First-principles data

Task: estimate the DFT-r2SCAN result for an In atom (bonded to 6 O; 3.93 Å from the defect) at interstitial H (charge -1; as a hydroxyl; nearest metals In at 2.7 Å, In at 2.8 Å, In at 2.9 Å, In at 3.2 Å and In at 3.7 Å) in am-In2O3 (remark: such values missed their lab check, which had only other elements; a learned potential made the glass; metals trap two of the electrons, and in HSE06 such forms are almost never as stable as charge +1).
Answer: nuclear quadrupole interaction constant C_Q(¹¹⁵In) 169 MHz and electric-field-gradient (EFG) asymmetry η 0.67

Q: What does HSE06 on r2SCAN geometries give for an In atom (bonded to 5 O; 3.73 Å from the defect) at an O vacancy (charge +2; the missing O was bonded to 2 In, 1 Ga and 1 Zn; nearest metals In at 2.3 Å, In at 2.3 Å, Ga at 2.3 Å, Zn at 2.4 Å and Ga at 3.6 Å) in amorphous indium gallium zinc oxide with an atomic ratio of In:Ga:Zn = 3:2:1 (remark: such values missed their lab check, which had only other elements; a learned potential made the glass; includes a lasting rearrangement of the glass)?
A: The nuclear quadrupole interaction constant C_Q(¹¹⁵In) is -276 MHz.

Q: What does HSE06 on r2SCAN geometries give for an In atom (bonded to 6 O; 2.86 Å from the defect) at interstitial H (charge +1; as a hydroxyl; nearest metals Zn at 2.4 Å, In at 2.6 Å, In at 2.8 Å, In at 2.9 Å and In at 3.0 Å) in amorphous In-Zn oxide (In:Zn = 2:1) (remark: such values missed their lab check, which had only other elements; a learned potential made the glass; the structure isn't a minimum in HSE06)?
A: The nuclear quadrupole interaction constant C_Q(¹¹⁵In) is -190 MHz.

Task: estimate the HSE06 on r2SCAN geometries result for an In atom (bonded to 5 O and 1 H; to 6 O without the defect; 2.36 Å from the defect) at an O vacancy with one H 3.6 Å away (charge -1; as H on metal; the missing O was bonded to 3 In and 1 Ga; the metals nearest to the vacant site are Ga at 1.3 Å, In at 1.7 Å, In at 2.6 Å, In at 2.6 Å and In at 3.7 Å) in amorphous In-Ga oxide (In:Ga = 3:1) (remark: such values missed their lab check, which had only other elements; a learned potential made the glass; metals trap two of the electrons, and in HSE06 such forms are almost never as stable as charge +1).
Answer: nuclear quadrupole interaction constant C_Q(¹¹⁵In) 176 MHz

Q: What does DFT-r2SCAN give for an In atom (with a share of the trapped electrons; neighbours O at 2.12, 2.16 and 2.25 Å; nearest metal Zn at 2.80 Å; 1.58 Å from the defect) at an O vacancy with one H 2.2 Å away (charge -1; as H on metal; the missing O was bonded to 2 In and 1 Zn; the metals nearest to the vacant site are In at 1.6 Å, Zn at 1.7 Å, In at 2.4 Å, Ga at 3.3 Å and In at 3.5 Å) in amorphous indium gallium zinc oxide with an atomic ratio of In:Ga:Zn = 3:1:1 (remark: such values missed their lab check, which had only other elements; a learned potential made the glass; it may ionize in a larger cell; metals trap two of the electrons, and in HSE06 such forms are almost never as stable as charge +1)?
A: The nuclear quadrupole interaction constant C_Q(¹¹⁵In) is -343 MHz and the electric-field-gradient (EFG) asymmetry η is 0.73.

Q: What does HSE06 on r2SCAN geometries give for an In atom (with a share of the trapped electrons; neighbours O at 2.21, 2.25, 2.25 and 2.35 Å; nearest metal In at 2.86 Å; 1.75 Å from the defect) at an O vacancy (charge 0; the missing O was bonded to 2 In and 1 Zn; nearest metals In at 1.8 Å, Zn at 2.0 Å, In at 2.1 Å, In at 3.5 Å and Ga at 3.5 Å) in amorphous In-Ga-Zn oxide (In:Ga:Zn = 4:2:3) (remark: such values missed their lab check, which had only other elements; a learned potential made the glass; the sign means little, as η is near 1)?
A: The nuclear quadrupole interaction constant C_Q(¹¹⁵In) is -210 MHz and the electric-field-gradient (EFG) asymmetry η is 0.95.

Task: estimate the DFT-r2SCAN result for an In atom (bonded to 5 O; to 4 O without the defect; 3.90 Å from the defect) at an O vacancy (charge 0; the missing O was bonded to 2 Ga and 1 Zn; nearest metals Ga at 0.9 Å, Ga at 2.0 Å, Zn at 2.2 Å, Zn at 2.9 Å and Ga at 3.2 Å) in amorphous indium gallium zinc oxide with an atomic ratio of In:Ga:Zn = 2:3:1 (remark: such values missed their lab check, which had only other elements; a learned potential made the glass; includes a lasting rearrangement of the glass).
Answer: nuclear quadrupole interaction constant C_Q(¹¹⁵In) -269 MHz and electric-field-gradient (EFG) asymmetry η 0.81

Q: What does DFT-r2SCAN give for an In atom (bonded to 6 O at 2.09 to 2.53 Å) in non-crystalline In-Ga oxide of metal composition In:Ga = 2:1 (quenched, defect-free, sample ID 6) (remark: such values missed their lab check, which had only other elements; a learned potential made the glass)?
A: The nuclear quadrupole interaction constant C_Q(¹¹⁵In) is -210 MHz and the electric-field-gradient (EFG) asymmetry η is 0.32.

Q: What does HSE06 on r2SCAN geometries give for an In atom (bonded to 5 O; 3.00 Å from the defect) at an O vacancy with one H 3.7 Å away (charge -1; as H on metal; the missing O was bonded to 4 In; the metals nearest to the vacant site are Ga at 1.7 Å, In at 1.7 Å, In at 1.8 Å, In at 3.2 Å and Zn at 3.6 Å) in amorphous In-Ga-Zn oxide (In:Ga:Zn = 4:1:1) (remark: such values missed their lab check, which had only other elements; a learned potential made the glass; it may ionize in a larger cell; metals trap two of the electrons, and in HSE06 such forms are almost never as stable as charge +1; the sign means little, as η is near 1)?
A: The nuclear quadrupole interaction constant C_Q(¹¹⁵In) is -406 MHz.

Task: estimate the HSE06 on r2SCAN geometries result for an In atom (bonded to 5 O; 3.10 Å from the defect) at an O vacancy holding one H (charge -1; as H on metal; the missing O was bonded to 3 In and 1 Ga; nearest metals Ga at 1.9 Å, In at 2.4 Å, In at 2.6 Å, In at 2.7 Å and In at 3.1 Å) in non-crystalline In-Ga oxide of metal composition In:Ga = 1:1 (remark: such values missed their lab check, which had only other elements; a learned potential made the glass; it may ionize in a larger cell; metals trap two of the electrons, and in HSE06 such forms are almost never as stable as charge +1; includes a lasting rearrangement of the glass).
Answer: nuclear quadrupole interaction constant C_Q(¹¹⁵In) 303 MHz

Q: What does LAK on r2SCAN geometries give for an In atom (bonded to 6 O; 2.59 Å from the defect) at an O vacancy holding two H (charge +2; as one H on metal and a hydroxyl; the missing O was bonded to 2 In and 1 Ga; nearest metals Ga at 1.8 Å, In at 2.3 Å, In at 2.4 Å, Zn at 3.4 Å and Zn at 3.7 Å) in amorphous In-Ga-Zn oxide (In:Ga:Zn = 5:1:6) (remark: such values missed their lab check, which had only other elements; a learned potential made the glass)?
A: The nuclear quadrupole interaction constant C_Q(¹¹⁵In) is -168 MHz.

Task: estimate the LAK on r2SCAN geometries result for an In atom (with a share of the trapped electrons; neighbours O at 2.06, 2.15, 2.18 and 2.27 Å; nearest metal In at 2.82 Å; 2.25 Å from the defect) at an O vacancy holding one H (charge -1; as H on metal; the missing O was bonded to 3 In; nearest metals In at 1.7 Å, In at 2.0 Å, In at 2.3 Å, In at 2.9 Å and Zn at 3.4 Å) in non-crystalline In-Zn oxide of metal composition In:Zn = 5:1 (remark: such values missed their lab check, which had only other elements; a learned potential made the glass; the structure isn't a minimum in HSE06; it may ionize in a larger cell; metals trap two of the electrons, and in HSE06 such forms are almost never as stable as charge +1).
Answer: nuclear quadrupole interaction constant C_Q(¹¹⁵In) -280 MHz and electric-field-gradient (EFG) asymmetry η 0.66